DFT results

r2SCAN+U gives NiTcO3 [R-3] a shear modulus of 60 GPa and a Young's modulus of 163 GPa.